Computed values

crystal & system & functional & remark & lattice thermal conductivity at 300 K (with only the defect's force-constant change) [W/(m K)] \\
\hline
zinc blende carborundum & K on the C site (K$_\text{C}$), +3 charge state, 1 × 10²⁰ defects per cm³, excluding phonon scattering by free carriers & r2SCAN + T-matrix and Boltzmann transport & this method missed its lab check on dopants that give free carriers; the defect's scattering is probably a little low; may not be converged in the phonon mesh & 212 \\